DFT results

formula	system	theory	remark	⁷¹Ga quadrupole coupling constant (C_Q) [MHz]	asymmetry parameter of the nuclear quadrupole interaction
amorphous ternary oxide containing indium and gallium in a mole ratio of 1 to 2	Ga atom (bonded to 4 O at 1.83 to 1.88 Å), defect-free, quenched sample 8	DFT (r2SCAN)	such values missed their lab check; a learned potential made the glass	-12.1	0.70